First-principles data

Calculations on the etch step (*Ge)GeHF2 + HCl(g) → *GeH + GeHClF2(g) (HCl breaking the last Ge-Ge back bond) on Ge(111), with one H on each top Ge atom (1.25 nm² cell) with r²SCAN+rVV10 yield a zero-point correction to the activation barrier (from the adsorbed state) of -0.08 eV, a zero-point correction to the transition-state energy (relative to the separated reactants) of -0.04 eV, a zero-point correction to the adsorption energy before reaction of 0.04 eV and a zero-point correction to the reaction energy (from the separated reactants to the separated products) of 0.04 eV.
With r²SCAN+rVV10, we obtain for the etch step (*O)SiF3 + *Si-F → *O-*Si + SiF4(g) (SiF4 leaving, with a neighbour's F; once the site has reacted with 1 HF) on α-quartz SiO2(0001) slab terminated with 9.7 fluorine atoms per nm² (1.44 nm² cell) a zero-point correction to the activation barrier of -0.01 eV and a zero-point correction to the reaction energy (to the separated products) of -0.04 eV.